Computed values

A Pb dopant on a Hf site in baddeleyite-type hafnium(IV) oxide (in its lowest form at each charge) was studied in HSE06 (remark: the supercell may bias an open shell's anisotropy; not checked against measurements), where its Fermi level above EV at which the stable charge state changes between +1 and 0, for a hydrostatic volume change of -1.5% equals 0.236 eV, its Fermi level above EV at which the stable charge state changes between +1 and 0, for a hydrostatic volume change of +1.5% equals 0.266 eV, its CTL (+1/0) referenced to the valence band edge, -2% in-plane biaxial strain on (001) equals 0.268 eV, its CTL (+1/0) referenced to the valence band edge, +2% in-plane biaxial strain on (001) equals 0.284 eV, its thermodynamic transition level ε(+1/0) relative to the valence band maximum, uniaxial stress along [100] giving -1% strain equals 0.258 eV and its thermodynamic transition level ε(+1/0) relative to the valence band maximum, uniaxial stress along [100] giving +1% strain equals 0.244 eV.
A Pt dopant on a Zr site in monoclinic zirconium(IV) oxide (P2₁/c, #14) (in its lowest form at each charge) was studied in HSE06 (remark: not checked against measurements), where its Fermi level above EV at which the stable charge state changes between 0 and -2, for a hydrostatic volume change of -1.5% equals 2.985 eV, its Fermi level above EV at which the stable charge state changes between 0 and -2, for a hydrostatic volume change of +1.5% equals 2.874 eV, its CTL (0/-2) referenced to the valence band edge, -2% in-plane biaxial strain on (001) equals 3.309 eV, its CTL (0/-2) referenced to the valence band edge, +2% in-plane biaxial strain on (001) equals 2.657 eV, its thermodynamic transition level ε(0/-2) relative to the valence band maximum, uniaxial stress along [100] giving -1% strain equals 2.962 eV and its thermodynamic transition level ε(0/-2) relative to the valence band maximum, uniaxial stress along [100] giving +1% strain equals 2.892 eV.